1. orthorhombic WGeSi in #43: HSE06 density of states within about 0.2 eV of the Fermi level 0.240 states/eV per atom
2. tetragonal HfTiZnIn in #99: HISS density of states within about 0.2 eV of the Fermi level 0.694 states/eV per atom, mean Fermi velocity 3.633 10⁵ m/s
3. trigonal Mo2ZrCN2 in #156: OFR2 density of states within about 0.2 eV of the Fermi level 0.505 states/eV per atom
4. WRuCoPt in Pmmm: HSE06 density of states within about 0.2 eV of the Fermi level 0.451 states/eV per atom, spin polarisation near the Fermi level 30.18 %, largest spin moment on one atom 2.021 μB
5. tetragonal Mn2P in #129, in the Mn2As lattice: LAK density of states within about 0.2 eV of the Fermi level 0.629 states/eV per atom, spin polarisation near the Fermi level -27.05 %, largest spin moment on one atom 4.101 μB; vs observed: unstrained Mn2P (hexagonal, P-62m): ordered moment = 1.68 μB (for Mn, 4.2 K, Mn II site)
6. tetragonal TiIr2Au in #123, in the TiIr2Cu lattice: WC density of states within about 0.2 eV of the Fermi level 0.560 states/eV per atom, mean Fermi velocity 4.329 10⁵ m/s
7. cubic CmPt2 in #227: r²SCAN density of states within about 0.2 eV of the Fermi level 0.396 states/eV per atom, spin polarisation near the Fermi level 20.19 %, largest spin moment on one atom 6.884 μB
8. trigonal TaCo2Sb2 in #164: optB86b-vdW density of states within about 0.2 eV of the Fermi level 0.718 states/eV per atom
9. rhombohedral ordered YSe0.5S0.5 in #160: HSE06 density of states within about 0.2 eV of the Fermi level 0.107 states/eV per atom
10. tetragonal LiZrBi in #129: HSEsol density of states within about 0.2 eV of the Fermi level 0.570 states/eV per atom
11. tetragonal SrMgAl3 in #119: AM05+SOC density of states within about 0.2 eV of the Fermi level 0.275 states/eV per atom
12. cubic MgYRh4 in #216: r²SCAN density of states within about 0.2 eV of the Fermi level 0.734 states/eV per atom, Drude plasma energy (mean over directions) 4.609 eV, resistivity times mean free path, ρλ (mean over directions) 11.40 10⁻¹⁶ Ω m²
13. AlB3P2As2 in P3m1, +2% biaxial strain in the (0001) plane: PBEsol density of states within about 0.2 eV of the Fermi level 0.141 states/eV per atom, energy relative to the unstrained cell 7.736 meV/atom, mean in-plane stress, positive in tension 4.715 GPa
14. monoclinic MoSTe in #12: PBEsol+SOC density of states within about 0.2 eV of the Fermi level 0.355 states/eV per atom
15. Y3SbSe2 in Immm: r2SCAN+D3(BJ) density of states within about 0.2 eV of the Fermi level 0.414 states/eV per atom
16. tetragonal TaPt in #123: HSE06 density of states within about 0.2 eV of the Fermi level 0.402 states/eV per atom, mean Fermi velocity 7.843 10⁵ m/s
17. Zn4Ag3 in I4/mmm: HISS density of states within about 0.2 eV of the Fermi level 0.203 states/eV per atom
18. cubic ScPtCuZn in #216: WC density of states within about 0.2 eV of the Fermi level 0.505 states/eV per atom, mean Fermi velocity 6.359 10⁵ m/s
19. monoclinic La2AgIn3 in #8: AM05 density of states within about 0.2 eV of the Fermi level 0.755 states/eV per atom
20. tetragonal NbTi2InB in #123, in the HfTi2InB lattice: r²SCAN density of states within about 0.2 eV of the Fermi level 0.734 states/eV per atom, Drude plasma energy (mean over directions) 2.854 eV, Drude plasma energy (in the basal plane) 2.527 eV, Drude plasma energy (along c) 3.415 eV, resistivity times mean free path, ρλ (mean over directions) 16.18 10⁻¹⁶ Ω m², resistivity times mean free path, ρλ (in the basal plane) 21.44 10⁻¹⁶ Ω m²
21. cubic NiCo in #221: r²SCAN density of states within about 0.2 eV of the Fermi level 1.098 states/eV per atom, mean Fermi velocity 3.758 10⁵ m/s, spin polarisation near the Fermi level -73.32 %, largest spin moment on one atom 2.027 μB; vs observed: NiCo (Fm-3m): ordered moment = 1.8 μB (for Co, neutron diffraction)
22. hexagonal MgAu2Al in #194: HISS+SOC density of states within about 0.2 eV of the Fermi level 0.182 states/eV per atom
23. ZrCoZn in Cmcm: PBEsol density of states within about 0.2 eV of the Fermi level 0.588 states/eV per atom, shear modulus (Hill average) 69.17 GPa, Young's modulus (Hill average) 180.8 GPa, Poisson's ratio (Hill average) 0.307, longitudinal speed of sound in a polycrystal 5.561 km/s, transverse speed of sound in a polycrystal 2.935 km/s
24. tetragonal TiCu4ZnAl2 in #123: r²SCAN density of states within about 0.2 eV of the Fermi level 0.392 states/eV per atom